First-principles data

Q: What does r2SCAN on HSE06 geometries give for La on Zr's site next to Ti on Hf's site in HfZrO4 [Pc] (polar orthorhombic phase, Hf and Zr in alternate (001) planes, charge -2, spin 1/2, about C1 symmetry, nucleus: Hf with 7 O at 2.04 to 2.23 Å, 3.49 Å from the atom with the most spin) (remark: hardly checked against measurements for such a metal; the isotropic part lacks core polarization)?
A: The isotropic hyperfine coupling constant of ¹⁷⁷Hf is 5.62 MHz and the ¹⁷⁷Hf anisotropic hyperfine parameter b (A∥ = a + 2b) is 0.16 MHz.